HSE06 on r2SCAN geometries predicts that an O atom (bonded to 3 Ga at 1.82 to 1.98 Å) in am-Ga₂O₃ (quenched, defect-free, sample ID 3) (remark: such values missed their lab check; a learned potential made the glass) has a ¹⁷O C_Q of 5.26 MHz.
r²SCAN predicts that an O atom (bonded to 2 In and 1 Ga; 2.89 Å from the defect) at an O vacancy holding one H (charge -1; as H on metal; the missing O was bonded to 3 In; nearest metals In at 1.7 Å, In at 2.1 Å, In at 2.3 Å, Ga at 3.0 Å and Zn at 3.1 Å) in amorphous In-Ga-Zn oxide (In:Ga:Zn = 4:2:3) (remark: such values missed their lab check; a learned potential made the glass; it may ionize in a larger cell; metals trap two of the electrons, and in HSE06 such forms are almost never as stable as charge +1) has a ¹⁷O C_Q of 5.40 MHz and an EFG asymmetry parameter η of 0.35.
r²SCAN gives an O atom (bonded to 1 In, 2 Ga and 1 Zn; 3.40 Å from the defect) at interstitial H (charge +1; as a hydroxyl; nearest metals Ga at 2.4 Å, Zn at 2.5 Å, Zn at 2.6 Å, In at 2.9 Å and Zn at 2.9 Å) in a-InGaZnO₄ (cooling rate 270 K/ps) (remark: such values missed their lab check; a learned potential made the glass; includes a lasting rearrangement of the glass) a ¹⁷O C_Q of -1.90 MHz and an EFG asymmetry parameter η of 0.65.
LAK on r2SCAN geometries predicts that an O atom (bonded to 2 In and 1 Zn; to 3 In and 1 Zn without the defect; 1.55 Å from the defect) at interstitial H (charge +1; as a hydroxyl; nearest metals Zn at 2.4 Å, Zn at 2.5 Å, Zn at 2.5 Å, Zn at 2.5 Å and In at 2.6 Å) in amorphous In-Zn oxide (In:Zn = 1:3) (remark: such values missed their lab check; a learned potential made the glass) has a ¹⁷O C_Q of 3.05 MHz.
HSE06 on r2SCAN geometries predicts that an O atom (bonded to 3 Ga; 3.63 Å from the defect) at an O vacancy holding two H (charge 0; as two H on metals; the missing O was bonded to 1 Ga and 3 Zn; nearest metals Zn at 1.7 Å, Zn at 1.9 Å, Zn at 1.9 Å, Ga at 2.4 Å and In at 3.5 Å) in amorphous In-Ga-Zn oxide (In:Ga:Zn = 1:2:1) (remark: such values missed their lab check; a learned potential made the glass; includes a lasting rearrangement of the glass) has a ¹⁷O C_Q of 5.73 MHz.
r²SCAN predicts that an O atom (bonded to 3 In and 1 Zn; 3.12 Å from the defect) at an O vacancy holding two H (charge +2; as one H on metal and a hydroxyl; the missing O was bonded to 3 In and 1 Zn; nearest metals In at 2.0 Å, In at 2.5 Å, In at 2.6 Å, Zn at 2.6 Å and In at 3.6 Å) in amorphous In-Ga-Zn-O (In:Ga:Zn = 5:1:3) (remark: such values missed their lab check; a learned potential made the glass) has a ¹⁷O C_Q of -1.33 MHz and an EFG asymmetry parameter η of 0.70.
LAK on r2SCAN geometries predicts that an O atom (bonded to 3 Ga at 1.81 to 1.93 Å) (the lower in coupling of 2 such) in a-In-Ga-O (cation ratio In:Ga = 1:5) (quenched, defect-free, sample ID 2) (remark: such values missed their lab check; a learned potential made the glass) has a ¹⁷O C_Q of 3.64 MHz.
LAK on r2SCAN geometries predicts that an O atom (bonded to 3 In and 1 Ga; to 2 In and 1 Ga without the defect; 3.71 Å from the defect) at an O vacancy (charge +2; the missing O was bonded to 1 In, 1 Ga and 2 Zn; nearest metals Zn at 1.9 Å, In at 2.4 Å, Zn at 2.8 Å, Ga at 2.8 Å and Ga at 3.6 Å) in amorphous In-Ga-Zn-O (In:Ga:Zn = 2:1:1) (remark: such values missed their lab check; a learned potential made the glass; includes a lasting rearrangement of the glass) has a ¹⁷O C_Q of -3.93 MHz.
r²SCAN predicts that an O atom (bonded to 4 In; 2.88 Å from the defect) at an O vacancy holding one H (charge -1; as H on metal; the missing O was bonded to 4 In; nearest metals In at 2.2 Å, In at 2.2 Å, In at 2.2 Å, In at 2.3 Å and In at 3.6 Å) in amorphous In-Ga-Zn oxide (In:Ga:Zn = 10:1:1) (remark: such values missed their lab check; a learned potential made the glass; it may ionize in a larger cell; metals trap two of the electrons, and in HSE06 such forms are almost never as stable as charge +1) has a ¹⁷O C_Q of -0.64 MHz and an EFG asymmetry parameter η of 0.85.
r²SCAN gives an O atom (bonded to 3 In and 1 Zn; 2.93 Å from the defect) at an O vacancy (charge 0; the missing O was bonded to 4 In; nearest metals In at 2.1 Å, In at 2.2 Å, In at 2.6 Å, In at 2.7 Å and Zn at 3.3 Å) in a-In-Zn-O (cation ratio In:Zn = 5:1) (remark: such values missed their lab check; a learned potential made the glass; the structure isn't a minimum in HSE06) a ¹⁷O C_Q of 2.89 MHz and an EFG asymmetry parameter η of 0.60.
LAK on r2SCAN geometries gives an O atom (bonded to 2 In and 1 Ga; 3.73 Å from the defect) at interstitial H (charge +1; as a hydroxyl; nearest metals In at 2.7 Å, In at 2.8 Å, In at 2.9 Å, In at 3.0 Å and In at 3.1 Å) in amorphous In-Ga-Zn oxide (In:Ga:Zn = 4:1:1) (remark: such values missed their lab check; a learned potential made the glass; includes a lasting rearrangement of the glass) a ¹⁷O C_Q of 4.89 MHz.
LAK on r2SCAN geometries gives an O atom (bonded to 2 In and 1 Ga at 1.83 to 2.13 Å) in amorphous In-Ga-Zn oxide (In:Ga:Zn = 2:2:1) (defect-free, quenched sample 4) (remark: such values missed their lab check; a learned potential made the glass) a ¹⁷O C_Q of 5.40 MHz.
HSE06 on r2SCAN geometries predicts that an O atom (bonded to 1 In and 2 Ga; 2.75 Å from the defect) at interstitial H (charge -1; as H on metal; nearest metals Ga at 1.7 Å, Ga at 2.2 Å, In at 2.3 Å, In at 2.9 Å and Ga at 3.1 Å) in a-In-Ga-O (cation ratio In:Ga = 1:1) (remark: such values missed their lab check; a learned potential made the glass; usually not the lowest form at this charge; includes a lasting rearrangement of the glass) has a ¹⁷O C_Q of 5.64 MHz.
r²SCAN predicts that an O atom (bonded to 2 In and 1 Ga; 2.82 Å from the defect) at an O vacancy holding one H (charge +1; as H on metal; the missing O was bonded to 2 In and 1 Ga; nearest metals Ga at 1.9 Å, In at 2.0 Å, In at 2.1 Å, Ga at 3.4 Å and In at 3.6 Å) in a-In-Ga-O (cation ratio In:Ga = 2:1) (remark: such values missed their lab check; a learned potential made the glass) has a ¹⁷O C_Q of 3.14 MHz and an EFG asymmetry parameter η of 0.18.
LAK on r2SCAN geometries gives an O atom (bonded to 1 Ga and 2 Zn; 3.03 Å from the defect) at interstitial H (charge +1; as a hydroxyl; nearest metals Zn at 2.4 Å, Zn at 2.6 Å, Zn at 2.9 Å, In at 2.9 Å and In at 3.4 Å) in amorphous In-Ga-Zn-O (In:Ga:Zn = 1:1:2) (remark: such values missed their lab check; a learned potential made the glass) a ¹⁷O C_Q of 4.53 MHz.
r²SCAN gives an O atom (bonded to 1 Ga and 3 Zn at 1.89 to 2.16 Å) in amorphous In-Ga-Zn-O (In:Ga:Zn = 1:3:6) (quenched, defect-free, sample ID 1) (remark: such values missed their lab check; a learned potential made the glass) a ¹⁷O C_Q of -2.06 MHz and an EFG asymmetry parameter η of 0.82.